OFR2 predicts that ZrLiNO [No. 59] has a conduction-band effective mass of 0.70 m₀.
PBEsol gives ordered AgAlS$_{1.5}$Se$_{0.5}$ [No. 5] a conduction-band effective mass of 0.19 m₀.
HISS gives AlNi$_{2}$Hf$_{2}$Sb [No. 122] a conduction-band effective mass of 0.38 m₀.
PBEsol gives Zn$_{2}$CdBeTe$_{4}$ [No. 160] a conduction-band effective mass of 0.10 m₀.
r2SCAN predicts that Zn$_{2}$CdBe$_{2}$S$_{5}$ [No. 160] has a conduction-band effective mass of 0.27 m₀.
r2SCAN gives SnHg2Zn2Te5 [R3m] a conduction-band effective mass of 0.08 m₀.
r2SCAN+D3(BJ) predicts that SrKTlO2 [C2/m] has a conduction-band effective mass of 0.64 m₀.
vdW-DF2 predicts that VCdI4 [C2/m] has a conduction-band effective mass of 0.50 m₀.